Simulation summary

CaAgAs [P21/m] | r2SCAN | average volume of calcium atoms by Bader partitioning 13.9 Å3 | average volume of silver atoms by Bader partitioning 21.5 Å3 | average volume of arsenic atoms by Bader partitioning 28.9 Å3
Y2CoPt3Al4 [P-4m2] | r2SCAN | average volume of yttrium atoms by Bader partitioning 15.5 Å3 | average volume of cobalt atoms by Bader partitioning 19.5 Å3 | average volume of platinum atoms by Bader partitioning 33.4 Å3 | average volume of aluminum atoms by Bader partitioning 7.1 Å3
hafnium carbodiimide (Hf(CN2)2) [Pbcn] | r2SCAN | average volume of hafnium atoms by Bader partitioning 10.8 Å3 | average volume of carbon atoms by Bader partitioning 6.7 Å3 | average volume of nitrogen atoms by Bader partitioning 18.6 Å3
Sr8Ga16S31 [P1] | r2SCAN | average volume of strontium atoms by Bader partitioning 19.6 Å3 | average volume of gallium atoms by Bader partitioning 13.3 Å3 | average volume of sulfur atoms by Bader partitioning 30.1 Å3
Nd2Ti4O11 [C2/c] | r2SCAN | average volume of neodymium atoms by Bader partitioning 16.2 Å3 | average volume of titanium atoms by Bader partitioning 7.0 Å3 | average volume of oxygen atoms by Bader partitioning 13.5 Å3
MgHf4Se8 [C2/m] | r2SCAN | average volume of magnesium atoms by Bader partitioning 6.1 Å3 | average volume of hafnium atoms by Bader partitioning 13.5 Å3 | average volume of selenium atoms by Bader partitioning 31.8 Å3
lanthanum diselenide (LaSe2) [I4/mmm] | r²SCAN+rVV10 | average volume of lanthanum atoms by Bader partitioning 20.6 Å3 | average volume of selenium atoms by Bader partitioning 28.0 Å3
ScZrInAl [P4mm] | r2SCAN | average volume of scandium atoms by Bader partitioning 13.4 Å3 | average volume of zirconium atoms by Bader partitioning 18.1 Å3 | average volume of indium atoms by Bader partitioning 27.3 Å3 | average volume of aluminum atoms by Bader partitioning 23.8 Å3
Tl4Nb2O7 [P-3m1] | r²SCAN+rVV10 | average volume of thallium atoms by Bader partitioning 29.9 Å3 | average volume of niobium atoms by Bader partitioning 11.8 Å3 | average volume of oxygen atoms by Bader partitioning 16.2 Å3
Li4SrCu3F12 [Im-3] | r²SCAN+U | average volume of lithium atoms by Bader partitioning 2.7 Å3 | average volume of strontium atoms by Bader partitioning 15.0 Å3 | average volume of copper atoms by Bader partitioning 9.9 Å3 | average volume of fluorine atoms by Bader partitioning 12.3 Å3
Ba4MgSi2N6 [Fddd] | r2SCAN | average volume of barium atoms by Bader partitioning 25.1 Å3 | average volume of magnesium atoms by Bader partitioning 6.7 Å3 | average volume of silicon atoms by Bader partitioning 3.5 Å3 | average volume of nitrogen atoms by Bader partitioning 19.1 Å3
Ca2YFe4SbO12 [P-1] | r²SCAN+U | average volume of calcium atoms by Bader partitioning 11.5 Å3 | average volume of yttrium atoms by Bader partitioning 12.3 Å3 | average volume of iron atoms by Bader partitioning 9.1 Å3 | average volume of antimony atoms by Bader partitioning 8.9 Å3 | average volume of oxygen atoms by Bader partitioning 13.7 Å3
Na3Bi(BO3)(PO4) [P21/m] | r2SCAN | average volume of sodium atoms by Bader partitioning 9.0 Å3 | average volume of bismuth atoms by Bader partitioning 19.0 Å3 | average volume of boron atoms by Bader partitioning 1.8 Å3 | average volume of phosphorus atoms by Bader partitioning 2.9 Å3 | average volume of oxygen atoms by Bader partitioning 17.4 Å3
Ni2Ir2Cu [P-1] | r2SCAN | average volume of nickel atoms by Bader partitioning 10.1 Å3 | average volume of iridium atoms by Bader partitioning 15.3 Å3 | average volume of copper atoms by Bader partitioning 10.4 Å3
Lu2FeTiO6 [P-1] | r²SCAN+U | average volume of lutetium atoms by Bader partitioning 12.4 Å3 | average volume of iron atoms by Bader partitioning 9.6 Å3 | average volume of titanium atoms by Bader partitioning 6.6 Å3 | average volume of oxygen atoms by Bader partitioning 12.8 Å3
K3TlP2O7 [C2221] | r2SCAN | average volume of potassium atoms by Bader partitioning 19.8 Å3 | average volume of thallium atoms by Bader partitioning 29.8 Å3 | average volume of phosphorus atoms by Bader partitioning 3.0 Å3 | average volume of oxygen atoms by Bader partitioning 17.3 Å3
C12H20CoN6O8S2 [C2/m] | r²SCAN+rVV10 | average volume of cobalt atoms by Bader partitioning 9.1 Å3 | average volume of carbon atoms by Bader partitioning 9.9 Å3 | average volume of oxygen atoms by Bader partitioning 16.6 Å3 | average volume of nitrogen atoms by Bader partitioning 12.2 Å3 | average volume of hydrogen atoms by Bader partitioning 4.3 Å3 | average volume of sulfur atoms by Bader partitioning 32.0 Å3
MnP4O12 [C2/c] | r²SCAN+U | average volume of manganese atoms by Bader partitioning 6.5 Å3 | average volume of phosphorus atoms by Bader partitioning 2.9 Å3 | average volume of oxygen atoms by Bader partitioning 15.8 Å3
YHf2Rh2 [I4/mmm] | r2SCAN | average volume of yttrium atoms by Bader partitioning 17.5 Å3 | average volume of hafnium atoms by Bader partitioning 16.3 Å3 | average volume of rhodium atoms by Bader partitioning 28.5 Å3
HgSc(CO3)2 [P-1] | r2SCAN | average volume of mercury atoms by Bader partitioning 24.0 Å3 | average volume of scandium atoms by Bader partitioning 8.5 Å3 | average volume of carbon atoms by Bader partitioning 2.9 Å3 | average volume of oxygen atoms by Bader partitioning 14.1 Å3
Pd6CuZn3 [P21/m] | r2SCAN | average volume of palladium atoms by Bader partitioning 16.0 Å3 | average volume of copper atoms by Bader partitioning 11.4 Å3 | average volume of zinc atoms by Bader partitioning 11.0 Å3
Mg2CoIrGe2 [Ibam] | r2SCAN | average volume of magnesium atoms by Bader partitioning 6.3 Å3 | average volume of cobalt atoms by Bader partitioning 13.9 Å3 | average volume of iridium atoms by Bader partitioning 22.2 Å3 | average volume of germanium atoms by Bader partitioning 24.6 Å3
K4MnO4 [P-1] | r²SCAN+U | average volume of potassium atoms by Bader partitioning 20.0 Å3 | average volume of manganese atoms by Bader partitioning 9.5 Å3 | average volume of oxygen atoms by Bader partitioning 18.3 Å3
AuSn3Se2 [I4/mmm] | r²SCAN+rVV10 | average volume of gold atoms by Bader partitioning 27.1 Å3 | average volume of tin atoms by Bader partitioning 21.9 Å3 | average volume of selenium atoms by Bader partitioning 27.8 Å3